Computed values

Ni3AuSn2 in P3m1 by rSCAN (remark: doubtful: it includes the strain energy of another functional's geometry) → E_rel (reference: P6/mmm ordering, 67% unlike pairs) -20.30 meV atom⁻¹